First-principles data

Br$_{6}$GaTi (space group R$\bar{3}$); r²SCAN; electronic density of states near the Fermi level (within about 0.2 eV): 0.299 states/eV per atom; G$_{Hill}$: 21.12 GPa; polycrystalline Young's modulus (Hill): 50.16 GPa; stiffness matrix element C11: 47.88 GPa; stiffness matrix element C12: 7.59 GPa; stiffness matrix element C13: 17.65 GPa
aluminum (Al) (space group Pa$\bar{3}$); r²SCAN (remark: doubtful); electronic density of states near the Fermi level (within about 0.2 eV): 0.385 states/eV per atom
Au$_{3}$Cu (space group I4/mmm); rMS-RPBEl; electronic density of states near the Fermi level (within about 0.2 eV): 0.266 states/eV per atom; mean Fermi velocity ⟨v$_{F}$⟩: 11.45 10⁵ m/s; relative energy E$_{rel}$ (reference: Pm$\bar{3}$m structure): 7.05 meV/atom
Cl$_{6}$CuMnRb$_{2}$ (space group P$\bar{3}$m1); revTPSS; electronic density of states near the Fermi level (within about 0.2 eV): 0.770 states/eV per atom; spin polarization near the Fermi level: -14.35 %; maximum local spin moment: 4.157 μ_B